Within PET-OMat-S (machine-learned potential), BaPtZnGa2 in I-4m2 is found to have a lowest zone-center optical phonon frequency (negative if imaginary) of -25.12 cm^-1.
Within EAM (force field), Pt2NiAl3 in P-4m2 (at 12 GPa) is found to have a cell volume per atom of 15.0 Å3/atom.